Computed values

Within r2SCAN-L, Hf2Nb3V3S12 (P1) (remark: doubtful: it includes the strain energy of another functional's geometry) is found to have an E_form of -1.19 eV/atom.
Ga3AlAs2Bi2 (Pmm2) was studied in PET-OMat-S (machine-learned potential), where its E_form equals -0.10 eV/atom.